Task: estimate the WC result for ZnInGaSnN4 (space group Pm) (remark: doubtful: it includes the strain energy of another functional's geometry).
Answer: mixing energy relative to ZnGa₂SnN₄ and ZnIn₂SnN₄ in the Pmm2 structure 4.005 meV atom⁻¹